Calculated properties

Within HSE06 on r²SCAN geometries, a Ga atom (bonded to 4 O at 1.79 to 1.86 Å) in amorphous In-Ga-Zn oxide (In:Ga:Zn = 1:1:4) (defect-free, quenched sample 5) (remark: such values missed their lab check; a learned potential made the glass) is found to have a ⁷¹Ga quadrupolar coupling constant C_Q of -15.3 MHz.
Within DD-PBE0 on HSE06 geometries, Ga on In's site next to Ga on In's site in bixbyite In2O3 (Ia-3) (charge +1, spin 1/2, on the In site with 6 O at a mean 2.18 Å and the In site with 6 O at a mean 2.19 Å, about C1 symmetry, nucleus: In with 6 O at 2.13 to 2.27 Å, 4.78 Å from the atom with the most spin) (remark: the sign means little, as η is near 1) is found to have an indium-115 quadrupole coupling constant eQV_zz/h of 101 MHz.
Within r²SCAN ΔSCF, the Sr_Hf–S_O pair in monoclinic HfO2 (P21/c, monoclinic) (charge +2, on the O site with 3 Hf at 2.04 to 2.14 Å, atom: S with 2 O at 1.65 to 1.66 Å, 4 Hf at 2.47 to 3.28 Å and 1 Sr at 3.00 Å, part of the defect) (remark: such values missed their lab check, which had only other elements) is found to have a S 2p core-level binding energy shift relative to substitutional S on the O site in charge state 0 of 4.96 eV, a S 2p initial-state CLS vs. S_O (q = 0) of 4.75 eV and a final-state relaxation contribution to the S 2p BE shift (reference: S on the O sublattice at charge 0) of 0.21 eV.
C-site Cl impurity at the basal 90° Shockley partial dislocation with Si core in SiC (P63mc, hexagonal) (4H polytype, Burgers vector 1/3⟨1-100⟩, line along ⟨11-20⟩, glide plane (0001), core structure: glide set, with the double-period reconstruction, one defect per 12.3 Å of line) was studied in HSE06 on r²SCAN geometries (remark: the same calculation in r2SCAN missed its lab check in Si), where its binding energy to the dislocation (positive = attractive) at a Fermi level 0.6 eV above the VBM equals 1.45 eV and its binding energy to the dislocation (positive = attractive) at a Fermi level 2.91 eV above the VBM equals 1.92 eV.
Within DFT (r2SCAN), an O atom (bonded to 3 In; 2.82 Å from the defect) at interstitial H (charge -1; as H on metal; nearest metals In at 1.8 Å, In at 2.1 Å, In at 2.8 Å, In at 2.9 Å and In at 3.5 Å) in amorphous In-Ga mixed oxide with a molar In-to-Ga ratio of 3:1 (remark: such values missed their lab check; a learned potential made the glass; usually not the lowest form at this charge) is found to have a ¹⁷O C_Q of 3.14 MHz and an EFG asymmetry parameter η of 0.84.
vacancy-compensated Ba-doped Pca2₁ Hf0.5Zr0.5O2, Ba on 6.25% of cation sites and vacancies on 3.12% of O sites ((111) thin film under 0% biaxial strain, one quasirandom Hf15Zr15Ba2O62 supercell) was studied in r²SCAN+rVV10, where its mass density equals 8.079 g/cc and its effective polar-mode frequency equals 296 cm^-1.
Within DFT-PBEsol, a S_Ru center in B2 RuAl (Pm-3m, cubic) (remark: not checked against measurements) is found to have a relaxation volume ΔV_rel of 4.7 Å^3, a strain derivative of the formation energy under tensile biaxial strain in the (001) plane of -67 meV/% and a dE_f/dε (uniaxial stress ∥ [100], tensile ε > 0) of -23 meV/%.
Within transition-state theory on rev-vdW-DF2, a single Ag adatom on 3%-biaxially-tensile-strained graphene (remark: the same calculation in r2SCAN+rVV10 missed its lab check on barriers; the prefactor is assumed, and may be tenfold off; only a scale, as the barrier is under 3 kT) is found to have a surface-diffusion hop rate per path, lowest-barrier direction, 25 °C of 5.7e+12 s⁻¹, a surface-diffusion hop rate per path, lowest-barrier direction, 100 °C of 7.3e+12 s⁻¹, a surface-diffusion hop rate per path, lowest-barrier direction, 250 °C of 1e+13 s⁻¹ and a surface-diffusion hop rate per path, lowest-barrier direction, 400 °C of 1.4e+13 s⁻¹.
O interstitial near the amorphous Al2O3/amorphous InGa3Zn2O8 interface (d = 4.4 Å into a-InGa3Zn2O8 (interface 1), coordination 1 In + 2 O for charge +2 and 1 Ga + 1 In + 1 Zn for charge -2) was studied in DFT (r2SCAN) (remark: one site in one model; the glass itself may hold the carrier; the defect moves or rebonds away from this site; its depth differs with its charge; the same calculation in HSE06 missed its lab check), where its (0/-2) charge transition level above the VBM of amorphous InGa3Zn2O8 equals 0.65 eV.
Within HISS, a germanium dangling bond back-bonded to three O atoms with an F atom added, near the interface of GeO2 on germanium(111) (distance from interface 2 into the amorphous GeO2: 5.9 Å) (remark: one site in one model; shallow levels aren't counted; a lower structure may be missing) is found to have a q for all E_F within the Ge band gap of 0.00 e.
silicon–carbon bond scission by the HF2⁻ ion in water for SiC or SiCO modeled as the cluster SiF3-C(SiH3)3 (3 additional explicit water molecules, 1 M etchant, associative mechanism) was studied in ωB97M-V/C-PCM//B3LYP-D4 (remark: this method missed its lab check; rough, as its top isn't a saddle), where its overall free-energy barrier ΔG‡ (25 °C, largest climb from the reactants or any earlier minimum) equals 96.0 kJ/mol and its log₁₀(k_TST/s⁻¹) per bond (25 °C, [etchant] = 1 M) equals -4.0.
Within RPBE//rev-vdW-DF2, the reaction CoCp2(g) + SiCl4(g) + 3 H2(g) → CoSi(s) + 2 CpH(g) + 4 HCl(g) (remark: this method missed its lab check, putting depositions too far uphill) is found to have an electronic contribution to the reaction energy of 1.09 eV, a Δ_rG at 200 °C, p_i = 1 bar for every gas of 0.34 eV, a Δ_rG at 300 °C, p_i = 1 bar for every gas of 0.15 eV and a Δ_rG at 400 °C, p_i = 1 bar for every gas of -0.03 eV.
An O atom (bonded to 4 Ga; 3.84 Å from the defect) at an O vacancy (charge +2; the missing O was bonded to 3 Ga; nearest metals Ga at 1.6 Å, Ga at 2.1 Å, Ga at 2.2 Å, Ga at 3.1 Å and Ga at 3.3 Å) in amorphous form of Ga2O3 was studied in DFT (r2SCAN) (remark: such values missed their lab check; a learned potential made the glass; includes a lasting rearrangement of the glass; the sign means little, as η is near 1), where its ¹⁷O C_Q equals -3.16 MHz and its EFG asymmetry parameter η equals 0.96.
Within LAK with a full core hole on r²SCAN geometries, an O atom (neighbours Ga at 1.82 Å (which has 4 O), Ga at 1.83 Å (4 O), Zn at 2.11 Å (5 O); 2.65 Å from the defect) at an O vacancy (charge +2; the missing O was bonded to 3 Ga; nearest metals Ga at 2.3 Å, Ga at 2.3 Å, Ga at 2.6 Å, Ga at 2.8 Å and Ga at 3.5 Å) in amorphous Ga-Zn oxide (Ga:Zn = 5:1) (1 eV broadening, energy scale calibrated to ZnO's measured peak) (remark: not checked against measurements; a learned potential made the glass) is found to have a X-ray absorption cross-section σ at O K-edge peak 1 of 2 of 0.97 Mb and an O K-edge XANES peak height (absolute cross section, 2nd of 2 peaks) of 0.53 Mb.
the gas-phase reaction Mo((CH3)3CN)2(N(CH3)2)2 + SiH3OH → Mo((CH3)3CN)2(N(CH3)2)(OSiH3) + HN(CH3)2 (second reactant: a molecular model of a lone silanol, in its smallest model; surface modeled: silica) was studied in ωB97M-V//ωB97X-D3(BJ) (remark: not checked against measurements), where its singlet TS enthalpy relative to isolated reactants (T = 298 K) equals -14.6 kJ/mol.
An O atom (bonded to 4 In; 3.10 Å from the defect) at an O vacancy holding one H (charge -1; as H on metal; the missing O was bonded to 3 In and 1 Zn; nearest metals In at 2.2 Å, In at 2.2 Å, Zn at 2.3 Å, In at 2.3 Å and In at 3.1 Å) in amorphous In-Zn mixed oxide with a molar In-to-Zn ratio of 1:2 was studied in HSE06 on r²SCAN geometries (remark: such values missed their lab check; a learned potential made the glass; it may ionize in a larger cell; metals trap two of the electrons, and in HSE06 such forms are almost never as stable as charge +1), where its ¹⁷O C_Q equals 4.98 MHz.
A Cl atom (bonded to B) of intact adsorbed BCl3 on bare monoclinic-phase ZrO2 (-111) substrate (areal coverage of 0.75 per square nanometer) was studied in r²SCAN+rVV10, where its d_Cl-B equals 1.80 angstrom and its vertical distance above the highest heavy atom of the adsorbate-free surface equals 2.6 angstrom.
the gas-phase ligand exchange WOF4 + SiH2I2 → WOF3I + SiH2FI was studied in CCSD(T)//ωB97X-D3(BJ) (remark: not checked against measurements), where its enthalpy change of the reaction at 298 K equals -20.6 kJ/mol.
Within HSE06 on r²SCAN geometries, a Ga atom (bonded to 4 O; 3.62 Å from the defect) at an O vacancy (charge +2; the missing O was bonded to 2 In and 2 Zn; nearest metals In at 2.3 Å, In at 2.5 Å, Zn at 2.5 Å, Zn at 2.7 Å and Zn at 2.8 Å) in a-InGaZnO (In:Ga:Zn = 5:1:3) (remark: such values missed their lab check; a learned potential made the glass; includes a lasting rearrangement of the glass; the sign means little, as η is near 1) is found to have a ⁷¹Ga quadrupolar coupling constant C_Q of 21.3 MHz.
Within harmonic transition-state theory on optB88-vdW//rev-vdW-DF2, the reaction Mo(CH2CHCH2)Cp(CO)2* + O* → Mo(CH2CCH2)Cp(CO)2* + OH* on Mo(111) (remark: the same calculation in rev-vdW-DF2 missed its lab check on barriers) is found to have a log10(k_f/s⁻¹) at 200 °C, per site at unit coverages of -0.5, a log10(k_f/s⁻¹) at 300 °C, per site at unit coverages of 2.1, a log10(k_f/s⁻¹) at 400 °C, per site at unit coverages of 4.0 and a log10 of the reverse reaction rate per site in s⁻¹ at unit coverages and 300 °C of 2.2.
Re at the Σ11 (113)[1-10] symmetric tilt grain boundary in fcc Cu (substituting on the most compressed Cu site, one solute atom per 0.85 nm²) was studied in DFT (r2SCAN) (remark: this method missed its lab check), where its E_seg relative to a substitutional site in bulk Cu (negative if bound) equals -0.02 eV.
Within HSE06 (relaxed in HSE06), interstitial hydrogen in amorphous indium gallium zinc oxide (In:Ga:Zn = 10:1:1) (average over sites) (remark: a learned potential made the glass; not checked against measurements; some of its traps are shallow in r2SCAN, and may ionise in a larger cell) is found to have a relative energy of OH beside two trapped electrons with respect to the hydride (q = -1) of -0.34 eV.
Within DFT (r2SCAN), dissolved Ag in Mo2C (Pbcn) (rich limits set by the pure elements or spontaneous vacancies, ignoring other compounds) (remark: this method missed its lab check) is found to have an equilibrium E_a for Mo-vacancy-assisted diffusion from the ground-state site, Mo-rich of 5.05 eV and an activation energy for Mo-vacancy-mediated diffusion at equilibrium under C-rich conditions, referenced to the most stable site of 4.79 eV.
The N_O–F_O pair in α-Al2O3 (R-3c, rhombohedral) (charge -1, spin 1/2, about C1 symmetry, nucleus: O with 4 Al at 1.82 to 2.11 Å, 2.11 Å from the atom with the most spin) was studied in hybrid DFT (HSE06) (remark: this charge is never the stable one), where its ¹⁷O principal hyperfine coupling constant (smallest in magnitude) equals -84.1 MHz, its oxygen-17 hyperfine interaction tensor eigenvalue with the middle absolute value equals -84.5 MHz, its largest-magnitude principal value of the ¹⁷O hyperfine tensor equals -100 MHz and its core contribution to the ¹⁷O Fermi contact term equals 2.57 MHz.
Within r²SCAN+rVV10 on rescaled rev-vdW-DF2 geometries, inward diffusion of chlorine at the Si-terminated (021) surface of C49 TiSi2 (axes a < c < b, 1.2 Cl atoms/nm², from its most stable site on the surface to that up to 2.37 Å deep) (remark: not checked against measurements; the real surface would probably be partly covered by its own adatoms; the saddle leads to a state with a displaced host atom) is found to have an overall activation barrier E_a (not ZPE-corrected) of 7.03 eV.
the elementary step P(CH3)2* → PCH3* + CH3* over Al/Cu-terminated CuAl2(101) (θ phase) was studied in harmonic transition-state theory on optB88-vdW//rev-vdW-DF2 (remark: the same calculation in rev-vdW-DF2 missed its lab check on barriers; the surface itself rearranges), where its log10(k_f/s⁻¹) at 200 °C equals -3.5, its log10(k_f/s⁻¹) at 300 °C equals -0.7, its log10(k_f/s⁻¹) at 400 °C equals 1.3 and its log10 of the reverse reaction rate per site in s⁻¹ at unit coverages and 300 °C equals -1.6.
Within HSE06 on r²SCAN geometries, a Ga atom (bonded to 4 O at 1.81 to 1.88 Å) (the lower in coupling of 2 such) in a-InGaZnO (In:Ga:Zn = 3:2:1) (defect-free quenched configuration #4) (remark: such values missed their lab check; a learned potential made the glass) is found to have a ⁷¹Ga quadrupolar coupling constant C_Q of -12.0 MHz.
Within hybrid DFT (HSE06), the P_Si–Al_Si pair in zircon (ZrSiO4) (charge +1, spin 1/2, about Cs symmetry, nucleus: Zr with 8 O at 2.07 to 2.30 Å, 2.23 Å from the atom with the most spin) is found to have a ⁹¹Zr quadrupole coupling constant C_Q of 16.1 MHz, an EFG asymmetry parameter η of 0.85, an atomic spin population (Voronoi partitioning) of -0.010 electrons, a spin-up minus spin-down s occupation in the atom's PAW sphere of -0.002 electrons, a p contribution to the site's PAW-sphere spin magnetisation of -0.001 electrons and an integrated d spin density inside the atomic PAW sphere of -0.007 electrons.
decomposition of SiH3CH3* to CH3* + SiH3* on t-MoSi2(112) with Si termination and a precoverage of 9.7 CO/nm² (1.24 nm² of surface per periodic cell) was studied in optB88-vdW//rev-vdW-DF2 (remark: the same calculation in rev-vdW-DF2 missed its lab check on clean surfaces' barriers; the layer has a lower arrangement that the search missed; the barrier may be too high, as the path starts above the reactants' lowest state; the surface itself rearranges; counts from the reactant's rearranged layer; the top may be too high, as its layer is in a higher form than the reactant's; may include a further rebuilding of the surface; the clean surface was searched harder than the layer; only an estimate, as no saddle converged), where its transition-state destabilisation relative to the clean surface, both energies referenced to the gas (positive = less stable) equals 0.88 eV.
The band of the antisymmetric Si-C stretch of CH3 bonded to Si (mixed with the rock of CH3 bonded to Si; 2 modes per cell) at the reacting site before the step O-SiMe3* + AlCl3 → O-AlCl2* + SiMe3Cl (earlier: SiMe3(NMe2) binds at O-H and loses NMe2 as HNMe2) on α-cristobalite SiO2(101) with a single-silanol density of 4.9 nm⁻² (cell covering 1.6 square nanometres) was studied in rev-vdW-DF2, where its ⟨d⟩ of the stretching bonds equals 1.871 angstrom.
An Ir_Ge center in rutile GeO2 (P42/mnm, tetragonal) (charge +1, spin 1, about D2h symmetry, nucleus: Ge with 6 O at 1.87 to 1.95 Å, 3.47 Å from the atom with the most spin, mean of 4 alike) was studied in hybrid DFT (HSE06) (remark: the isotropic part lacks core polarization), where its ⁷³Ge Fermi contact hyperfine interaction equals 0.93 MHz and its anisotropic ⁷³Ge hyperfine coupling constant b (A∥ = a + 2b) equals -0.03 MHz.
gaseous WH2Cl2 (name: dichlorodihydridotungsten) was studied in binary-encounter-Bethe (BEB) theory on G0W0 levels//ωB97X-D3(BJ) (remark: not checked against measurements), where its electron-impact TICS at 10 eV equals 0.195 Å², its electron-impact TICS at 12 eV equals 0.500 Å², its electron-impact TICS at 15 eV equals 2.25 Å², its electron-impact TICS at 20 eV equals 5.67 Å², its electron-impact TICS at 30 eV equals 9.82 Å² and its electron-impact TICS at 50 eV equals 12.7 Å².